Simulation summary

r2SCAN run on titanium silicide TiSi₂ (Fddd, #70), structure type C54, axis convention c > a > b, tensile axis [100], other σ_ij = 0 finished: ε_trans (⊥ load, ⊥ [010]) at ε_axial = +11.2% = -0.2 %, ε_trans (⊥ load, ⊥ [010]) at ε_axial = +11.6% = -0.2 %, ε_trans (⊥ load, ⊥ [010]) at ε_axial = +11.9% = -0.2 %, ε_trans (⊥ load, ⊥ [010]) at ε_axial = +12.2% = -0.1 %, ε_trans (⊥ load, ⊥ [010]) at ε_axial = +12.5% = -0.1 %
r2SCAN run on Cu (Fm-3m, #225), relaxed [100] tensile loading at a fixed hydrostatic pressure of −2 GPa, stress and strain measured from equilibrium at that pressure finished: ε_trans (⊥ load, ⊥ [010]) at ε_axial = +1% = -0.4 %, ε_trans (⊥ load, ⊥ [010]) at ε_axial = +2.5% = -1.0 %, ε_trans (⊥ load, ⊥ [010]) at ε_axial = +5% = -1.8 %, ε_trans (⊥ load, ⊥ [010]) at ε_axial = +7.5% = -2.6 %, ε_trans (⊥ load, ⊥ [010]) at ε_axial = +10% = -3.2 %
r2SCAN run on cobalt silicide CoSi₂ (Fm-3m, #225), cubic fluorite phase, [111] tensile loading, zero lateral and shear stresses (remark: the structure may change to another form before the highest stress) finished: transverse strain along [1-10] at 22.5% tensile strain = -5.0 %
r2SCAN run on titanium nitride TiN (Fm-3m, #225), [110] compression with full transverse and shear relaxation finished: ε_trans (⊥ load, ⊥ [001]) at ε_axial = −0.8% = 0.3 %, ε_trans (⊥ load, ⊥ [001]) at ε_axial = −2% = 0.7 %, ε_trans (⊥ load, ⊥ [001]) at ε_axial = −4% = 1.4 %, ε_trans (⊥ load, ⊥ [001]) at ε_axial = −6% = 2.3 %, ε_trans (⊥ load, ⊥ [001]) at ε_axial = −8% = 3.2 %, ε_trans (⊥ load, ⊥ [001]) at ε_axial = −10% = 4.0 %
r2SCAN run on Mo (Im-3m, #229), stretched along [110], otherwise unconstrained (remark: past the first instability in r2SCAN) finished: ε_trans (⊥ load, ⊥ [001]) at ε_axial = +22.5% = -5.9 %, ε_trans (⊥ load, ⊥ [001]) at ε_axial = +25% = -6.3 %, ε_trans (⊥ load, ⊥ [001]) at ε_axial = +27.5% = -6.5 %, ε_trans (⊥ load, ⊥ [001]) at ε_axial = +30% = -6.7 %, ε_trans (⊥ load, ⊥ [001]) at ε_axial = +32.5% = -6.9 %, ε_trans (⊥ load, ⊥ [001]) at ε_axial = +35% = -7.0 %
r2SCAN run on Ru-Al compound RuAl (Pm-3m, #221), relaxed [111] tensile loading at a fixed hydrostatic pressure of −2 GPa, stress and strain measured from equilibrium at that pressure (remark: run without spin, though a magnetic state lies lower at the highest stress) finished: transverse strain along [1-10] at 1% tensile strain = -0.2 %, transverse strain along [1-10] at 2.5% tensile strain = -0.6 %, transverse strain along [1-10] at 5% tensile strain = -1.2 %, transverse strain along [1-10] at 7.5% tensile strain = -1.8 %, transverse strain along [1-10] at 10% tensile strain = -2.4 %, transverse strain along [1-10] at 12.5% tensile strain = -3.0 %
r2SCAN run on gallium nitride GaN (P6₃mc, #186), wurtzite-type, compressed along [0001] with transverse and shear stresses relaxed to zero finished: lateral strain in the [2-1-10] direction at 12% axial compression = 3.4 %, lateral strain in the [2-1-10] direction at 12.8% axial compression = 3.8 %, lateral strain in the [2-1-10] direction at 14% axial compression = 4.3 %, lateral strain in the [2-1-10] direction at 16% axial compression = 5.4 %
r2SCAN run on C (Fd-3m, #227), uniaxial tension along [100] superimposed on a constant hydrostatic pressure of 4 GPa, other stress components relaxed, stress and strain relative to the hydrostatic state finished: transverse strain along [010] at 30% tensile strain = 1.2 %
r2SCAN run on GaAs (F-43m), in tension along [100], other stresses relaxed finished: ε_trans (⊥ load, ⊥ [010]) at ε_axial = +1% = -0.3 %, ε_trans (⊥ load, ⊥ [010]) at ε_axial = +2.5% = -0.7 %, ε_trans (⊥ load, ⊥ [010]) at ε_axial = +5% = -1.4 %, ε_trans (⊥ load, ⊥ [010]) at ε_axial = +7.5% = -1.9 %, ε_trans (⊥ load, ⊥ [010]) at ε_axial = +10% = -2.4 %, ε_trans (⊥ load, ⊥ [010]) at ε_axial = +12.5% = -2.8 %
r2SCAN run on LiNbO3 (R3c), LiNbO3-type structure, in compression along [0001], other stresses relaxed finished: ε_trans (⊥ load, ⊥ [2-1-10]) at ε_axial = −12% = 3.6 %, ε_trans (⊥ load, ⊥ [2-1-10]) at ε_axial = −14% = 4.1 %, ε_trans (⊥ load, ⊥ [2-1-10]) at ε_axial = −16% = 4.5 %
r2SCAN run on magnesium oxide MgO (Fm-3m, #225), stretched along [110], otherwise unconstrained finished: ε_trans (⊥ load, ⊥ [001]) at ε_axial = +1% = 0.0 %, ε_trans (⊥ load, ⊥ [001]) at ε_axial = +2.5% = -0.1 %, ε_trans (⊥ load, ⊥ [001]) at ε_axial = +5% = -0.1 %, ε_trans (⊥ load, ⊥ [001]) at ε_axial = +7.5% = 0.0 %, ε_trans (⊥ load, ⊥ [001]) at ε_axial = +10% = 0.2 %, ε_trans (⊥ load, ⊥ [001]) at ε_axial = +12.5% = 0.4 %
r2SCAN run on Ta (Im-3m, #229), stretched along [100], otherwise unconstrained finished: transverse strain along [010] at 15% tensile strain = -5.0 %, transverse strain along [010] at 16.4% tensile strain = -5.4 %, transverse strain along [010] at 17.5% tensile strain = -5.8 %, transverse strain along [010] at 18.1% tensile strain = -6.0 %, transverse strain along [010] at 18.8% tensile strain = -6.2 %, transverse strain along [010] at 20% tensile strain = -6.7 %
r2SCAN run on Ge (Fd-3m, #227), uniaxial tension along [100] superimposed on a constant hydrostatic pressure of 4 GPa, other stress components relaxed, stress and strain relative to the hydrostatic state finished: transverse strain along [010] at 15% tensile strain = -3.2 %, transverse strain along [010] at 17.5% tensile strain = -3.6 %, transverse strain along [010] at 20% tensile strain = -4.1 %, transverse strain along [010] at 22.5% tensile strain = -4.6 %, transverse strain along [010] at 25% tensile strain = -5.2 %, transverse strain along [010] at 27.5% tensile strain = -6.2 %
r2SCAN run on AlAs (F-43m), in tension along [111], other stresses relaxed finished: transverse strain along [1-10] at 15% tensile strain = -1.7 %, transverse strain along [1-10] at 17.5% tensile strain = -1.7 %, transverse strain along [1-10] at 18.8% tensile strain = -1.7 %, transverse strain along [1-10] at 20% tensile strain = -1.7 %
r2SCAN run on Si₃N₄ (P6₃/m, #176), β-Si₃N₄ type, [10-10] tension, other stress components relaxed finished: ε_trans (⊥ load, ⊥ [0001]) at ε_axial = +15% = -5.4 %, ε_trans (⊥ load, ⊥ [0001]) at ε_axial = +17.5% = -6.0 %, ε_trans (⊥ load, ⊥ [0001]) at ε_axial = +20% = -6.6 %, ε_trans (⊥ load, ⊥ [0001]) at ε_axial = +21.2% = -6.7 %, ε_trans (⊥ load, ⊥ [0001]) at ε_axial = +21.6% = -6.7 %, ε_trans (⊥ load, ⊥ [0001]) at ε_axial = +21.9% = -6.7 %
r2SCAN run on TaN (P-6m2), WC-type structure, under a constant hydrostatic pressure of 8 GPa, in tension along [2-1-10], other stresses relaxed, stress and strain counted from the hydrostatic state finished: transverse strain along [0001] at 27.5% tensile strain = -3.2 %
r2SCAN run on cadmium telluride CdTe (F-43m, #216), stretched along [111], otherwise unconstrained finished: ε_trans (⊥ load, ⊥ [1-10]) at ε_axial = +15% = -2.8 %, ε_trans (⊥ load, ⊥ [1-10]) at ε_axial = +15.7% = -2.8 %, ε_trans (⊥ load, ⊥ [1-10]) at ε_axial = +16.2% = -2.8 %, ε_trans (⊥ load, ⊥ [1-10]) at ε_axial = +16.9% = -2.7 %, ε_trans (⊥ load, ⊥ [1-10]) at ε_axial = +17.5% = -2.6 %
r2SCAN run on calcium fluoride CaF₂ (Fm-3m, #225), cubic fluorite phase, [110] tensile loading, zero lateral and shear stresses finished: transverse strain along [001] at 1% tensile strain = -0.1 %, transverse strain along [001] at 2.5% tensile strain = -0.3 %, transverse strain along [001] at 5% tensile strain = -0.6 %, transverse strain along [001] at 7.5% tensile strain = -0.7 %, transverse strain along [001] at 10% tensile strain = -0.8 %
r2SCAN run on W (Im-3m, #229), uniaxial tension along [100] superimposed on a constant hydrostatic pressure of 8 GPa, other stress components relaxed, stress and strain relative to the hydrostatic state finished: transverse strain along [010] at 1% tensile strain = -0.3 %, transverse strain along [010] at 2.5% tensile strain = -0.7 %, transverse strain along [010] at 5% tensile strain = -1.4 %, transverse strain along [010] at 7.5% tensile strain = -2.1 %, transverse strain along [010] at 10% tensile strain = -2.8 %, transverse strain along [010] at 12.5% tensile strain = -3.7 %
r2SCAN run on Rh (Fm-3m, #225), relaxed [100] tensile loading at a fixed hydrostatic pressure of −2 GPa, stress and strain measured from equilibrium at that pressure (remark: run without spin, though a magnetic state lies lower at the highest stress; past the first instability in r2SCAN) finished: ε_trans (⊥ load, ⊥ [010]) at ε_axial = +27.5% = -5.8 %, ε_trans (⊥ load, ⊥ [010]) at ε_axial = +30% = -6.2 %, ε_trans (⊥ load, ⊥ [010]) at ε_axial = +32.5% = -6.5 %, ε_trans (⊥ load, ⊥ [010]) at ε_axial = +35% = -6.7 %
r2SCAN run on Si (Fd-3m, #227), periodically ordered alloy containing 1 Ge_Si per 2 Si lattice sites, neutral SiGe supercell, space group F-43m, uniaxial tension along [111], all other stress components relaxed finished: transverse strain along [1-10] at 1% tensile strain = -0.1 %, transverse strain along [1-10] at 2.5% tensile strain = -0.3 %, transverse strain along [1-10] at 5% tensile strain = -0.6 %, transverse strain along [1-10] at 7.5% tensile strain = -0.8 %, transverse strain along [1-10] at 10% tensile strain = -1.0 %, transverse strain along [1-10] at 12.5% tensile strain = -1.1 %
r2SCAN run on zirconium oxide ZrO₂ (P4₂/nmc, #137), tetragonal structure, in tension along [001], other stresses relaxed (remark: past the first instability in r2SCAN) finished: transverse strain along [100] at 5% tensile strain = -0.5 %, transverse strain along [100] at 7.5% tensile strain = -0.6 %, transverse strain along [100] at 10% tensile strain = -0.8 %, transverse strain along [100] at 12.5% tensile strain = -0.9 %, transverse strain along [100] at 15% tensile strain = -1.1 %, transverse strain along [100] at 17.5% tensile strain = -1.2 %
r2SCAN run on Ni-Al compound NiAl (Pm-3m, #221), [100] compression with full transverse and shear relaxation (remark: past the first instability in r2SCAN) finished: ε_trans (⊥ load, ⊥ [010]) at ε_axial = −12% = 4.7 %, ε_trans (⊥ load, ⊥ [010]) at ε_axial = −14% = 5.4 %, ε_trans (⊥ load, ⊥ [010]) at ε_axial = −16% = 6.0 %, ε_trans (⊥ load, ⊥ [010]) at ε_axial = −18% = 6.7 %, ε_trans (⊥ load, ⊥ [010]) at ε_axial = −20% = 7.3 %, ε_trans (⊥ load, ⊥ [010]) at ε_axial = −22% = 8.0 %
r2SCAN run on strontium titanium oxide SrTiO₃ (Pm-3m, #221), cubic perovskite structure, in tension along [111], other stresses relaxed (remark: in r2SCAN the structure is unstable, or nearly so, even before it's strained; run without spin, though a magnetic state lies lower at the highest stress) finished: ε_trans (⊥ load, ⊥ [1-10]) at ε_axial = +15% = -2.8 %, ε_trans (⊥ load, ⊥ [1-10]) at ε_axial = +17.5% = -3.2 %, ε_trans (⊥ load, ⊥ [1-10]) at ε_axial = +20% = -3.5 %, ε_trans (⊥ load, ⊥ [1-10]) at ε_axial = +22.5% = -3.8 %, ε_trans (⊥ load, ⊥ [1-10]) at ε_axial = +25% = -4.0 %, ε_trans (⊥ load, ⊥ [1-10]) at ε_axial = +27.5% = -4.2 %